{"formula": "trigonal AlIn5Sb5As", "sg": "P3m1", "xc": "rVV10", "atomic volume [Å^3/atom]": 35}
{"formula": "orthorhombic MoTi3Si2", "sg": "Fmm2", "case": "uniaxial [010] strain of -1%", "xc": "LDA", "atomic volume [Å^3/atom]": 14}
{"formula": "tetragonal SrIn2F4", "sg": "I4/mmm", "xc": "r2SCAN+rVV10", "electron band mass [m₀]": 0.39}
{"formula": "orthorhombic Y2SeSTe", "sg": "Imm2", "xc": "HSE06", "density ρ [g/cm^3]": 4.440, "mean nearest-neighbour distance [Å]": 2.818, "mean separation ⟨d⟩ between selenium and its 4 closest neighbors [Å]": 2.808, "mean separation ⟨d⟩ between sulfur and its 4 closest neighbors [Å]": 2.767}
{"formula": "tetragonal NbKRb2O4", "sg": "I-42m", "xc": "GGA-PBEsol", "remark": "without LO-TO splitting", "highest Γ-point phonon frequency [cm⁻¹]": 798}
{"formula": "trigonal MgRbSbBr6", "sg": "P312", "xc": "r2SCAN-L", "atomic volume [Å^3/atom]": 36}
{"formula": "cubic Ru2ZrSi", "sg": "Fm-3m", "case": "uniaxial [001] strain of -2%", "xc": "r²SCAN", "atomic volume [Å^3/atom]": 15}
{"formula": "AlInSi2S6", "sg": "Cm", "case": "+1.2% uniaxial strain along [100]", "xc": "r2SCAN+D3(BJ)", "atomic volume [Å^3/atom]": 21}
{"formula": "monoclinic GaScN2", "sg": "P2/m", "case": "+2.4% biaxial strain parallel to (100)", "xc": "TASK", "computed lowest direct band-gap energy E_dir [eV]": 2.053}
{"formula": "trigonal TiSi3C4", "sg": "P3m1", "case": "uniaxial [1-100] strain of +0.8%", "xc": "PET-OMat-S (machine-learned potential)", "atomic volume [Å^3/atom]": 11}
{"formula": "tetragonal ZnCoZrSc", "sg": "P4mm", "xc": "optB86b-vdW", "N(E) within ~0.4 eV of E_F [states/eV per atom]": 0.829, "spin polarization near the Fermi level [%]": -0.34, "largest single-site spin moment (m_max) [μ_B]": 0.765}
{"formula": "tetragonal B2NP", "sg": "P-4m2", "xc": "PET-OMat-S (machine-learned potential)", "c44 [GPa]": 212.3, "Hill-averaged Poisson ratio": 0.159, "empirical-model Hv [GPa]": 29.36, "polycrystalline P-wave velocity [km/s]": 12.24, "isotropic aggregate V_S [km/s]": 7.793, "Θ_D (elastic) [K]": 1243}
{"formula": "monoclinic PbSnSSe", "sg": "Cm", "xc": "r²SCAN", "energy relative to the composition-weighted average of Pb2SSe and Sn2SSe in their C2/m forms [meV per atom]": -2.542}
{"formula": "orthorhombic ZnCdMg2Te4", "sg": "Amm2", "xc": "GGA-PBEsol", "m_h* (harmonic average over directions) [m₀]": 0.308, "polycrystalline shear modulus in the Voigt-Reuss-Hill approximation [GPa]": 14.22, "E_VRH [GPa]": 38.15, "Hill-averaged Poisson ratio": 0.341, "polycrystalline P-wave velocity [km/s]": 3.522}
{"formula": "Al4AsSb3", "sg": "P3m1", "case": "+3% uniaxial strain along [0001]", "xc": "GGA-PBEsol", "lowest optical phonon frequency at Γ (imaginary shown as negative) [cm⁻¹]": 41.38, "average lattice thermal conductivity at room temperature [W/m-K]": 23.39, "basal-plane (⊥ c) lattice thermal conductivity at room temperature [W/m-K]": 25.09, "κ_L,c(300 K) [W/m-K]": 20.00, "lattice thermal conductivity (κ_xx + κ_yy + κ_zz)/3 at room temperature with one isotope per element [W/m-K]": 23.77}
{"formula": "Ta8ZrNb", "sg": "P-1", "xc": "LDA", "N(E) within ~0.4 eV of E_F [states/eV per atom]": 1.434}
{"formula": "vacancy-ordered double perovskite SnRb2Br6", "xc": "r²SCAN", "atomic volume [Å^3/atom]": 35}
{"formula": "Nb2Mo3", "sg": "R-3m", "case": "at 4 GPa", "xc": "r²SCAN", "lowest optical phonon frequency at Γ (imaginary shown as negative) [cm⁻¹]": 204.8}
{"formula": "Ta3Mo", "sg": "P2/m", "xc": "r²SCAN", "N(E) within ~0.2 eV of E_F [states/eV per atom]": 0.988, "Fermi velocity averaged over the Fermi surface [10⁵ m/s]": 4.682, "intraband plasma frequency ω_p (isotropic average) [eV]": 6.869, "direction-averaged ρλ [10⁻¹⁶ Ω m²]": 6.260}
{"formula": "trigonal BiZnCsF6", "sg": "P312", "case": "-1.5% biaxial strain parallel to (10-10)", "xc": "LDA", "computed E_g [eV]": 4.4}
{"formula": "trigonal S", "sg": "P3221", "xc": "rVV10", "remark": "doubtful: it relaxed to a cell whose proportions differ from the given one's by over 8%; without LO-TO splitting", "highest Γ-point phonon frequency [cm⁻¹]": 472, "observed": "S (orthorhombic (rhombic), Fddd): highest zone-centre phonon = 473 cm⁻¹ (polycrystal, 300 K, Raman-active Ag internal mode, Raman scattering)"}
{"formula": "VNbMoP3", "sg": "R3", "case": "-0.8% biaxial strain in the (0001) plane", "xc": "r²SCAN", "lowest optical phonon frequency at Γ (imaginary shown as negative) [cm⁻¹]": 206.1}
{"formula": "monoclinic ScIn2AsS3", "sg": "Cm", "xc": "SCAN+rVV10", "atomic volume [Å^3/atom]": 28}
{"formula": "orthorhombic AgKCsAs", "sg": "Ama2", "xc": "GGA-PBEsol", "heat of formation [eV per atom]": -0.4}
{"formula": "LaFeGa5", "sg": "P4/mmm", "xc": "HSE06", "remark": "not the ground state; doubtful", "bulk modulus B_0 [GPa]": 87}
{"formula": "monoclinic Cu2GeS3", "case": "-0.75% biaxial strain parallel to (001)", "xc": "r²SCAN", "total energy per atom referenced to zero strain [meV per atom]": 1.100, "mean in-plane normal stress in the tension-positive convention [GPa]": -1.298}
{"formula": "rhombohedral As2S2Se", "sg": "R3m", "xc": "r2SCAN+rVV10", "computed E_g [eV]": 0.9, "observed": "As2S2Se (amorphous): optical gap = 1.79 eV (298 K, photon energy where absorption coefficient is about 8 cm-1, optical transmission)"}
{"formula": "rhombohedral SnZnF6", "sg": "R-3", "case": "+3% biaxial strain parallel to (0001)", "xc": "r2SCAN+D3(BJ)", "computed lowest direct band-gap energy E_dir [eV]": 4.652}
{"formula": "Ag2CdGeSe2Te2", "sg": "Fmm2", "xc": "HSE12s", "atomic volume [Å^3/atom]": 29}
{"formula": "rhombohedral SnFeF6", "sg": "R-3", "xc": "r2SCAN+rVV10", "largest single-site spin moment (m_max) [μ_B]": 3.622}
{"formula": "cubic AlNiFeTi", "sg": "F-43m", "case": "+4.5% biaxial strain parallel to (001)", "xc": "GGA-PBEsol", "N(E) within ~0.2 eV of E_F [states/eV per atom]": 0.710, "Fermi velocity averaged over the Fermi surface [10⁵ m/s]": 2.959, "largest single-site spin moment (m_max) [μ_B]": 0.000, "total energy per atom referenced to zero strain [meV per atom]": 34.48, "mean in-plane normal stress in the tension-positive convention [GPa]": 11.33}
{"formula": "rhombohedral NbHfP2", "sg": "R3m", "xc": "GGA-PBEsol", "c13 [GPa]": 147.3, "c33 [GPa]": 257.0, "c44 [GPa]": 123.2, "intraband plasma frequency ω_p (isotropic average) [eV]": 4.201, "ω_p (basal plane) [eV]": 3.985, "unscreened plasma frequency along c [eV]": 4.604}